DFT-LDA run on AlB2N3 in Fmm2, No. 42 finished: calculated minimum direct band gap = 2.343 eV
DFT (PBE) run on Ni3Co2Si10 in R-3m, No. 166, ε_biax = +1.6% in the (0001) plane, all other strains zero finished: calculated energy gap = 0.00 eV